First-principles data

1. TiPd7 (#139), +2.4% biaxial strain in the (100) plane: PBEsol DOS near EF (about ±0.2 eV) 0.793 states/eV per atom, E_strain 9.130 meV atom⁻¹, mean in-plane stress (negative in compression) 4.234 GPa
2. Ba2Mg3In (#166), on the lattice of Ba2Mg3Al: r2SCAN DOS near EF (about ±0.2 eV) 0.793 states/eV per atom